First-principles data

Q: What does RPBE give for an atomically thin sheet of ZrSnSe4?
A: The density of states within about 0.2 eV of the Fermi level is 0.194 states/eV per atom.

Q: What does PET-OMat-S (machine-learned potential) give for TaWRh6 in No. 123?
A: The elastic constant C44 is 186.1 GPa.

Q: What does PBEsol give for Li2FeSe3 in C2/m?
A: The net moment is 0.32 μB/atom.

Q: What does rSCAN give for Pb2ZrSnO6 in No. 225?
A: The volume is 13.9 Å³/atom.

Task: estimate the LDA result for ZrMo3N4 in No. 65.
Answer: energy of formation -0.93 eV/atom

Q: What does r²SCAN give for MnCo7 in No. 35 (+3% axial strain in the [100] direction)?
A: The calculated band gap is 0.00 eV.

Q: What does PBE give for GaAlN2 in P3m1 (on the lattice of InAlN2)?
A: The bulk modulus is 81 GPa.

Q: What does r²SCAN give for Mg3Al2S6 in No. 146?
A: The mean electron mass is 0.33 m_e.

Task: estimate the PBEsol result for lithium iron(II) arsenate (LiFeAsO4) in No. 62 (keeping the LiFePO4 lattice).
Answer: largest spin moment on one atom 3.316 μB

Q: What does r²SCAN+D3(BJ) give for aluminium antimonide (AlSb) in No. 119 (remark: doubtful: it includes the strain energy of another functional's geometry)?
A: The energy relative to the zinc blende structure is 343.0 meV/atom.

Task: estimate the rev-vdW-DF2 result for InB2Sb3 in Fmm2.
Answer: volume 21.8 Å³/atom

Task: estimate the r²SCAN result for CsKH6SnO6 in R3 (+3% biaxial strain in the (0001) plane, other dimensions held) (remark: doubtful).
Answer: hole mass (harmonic mean over directions) 4.415 m_e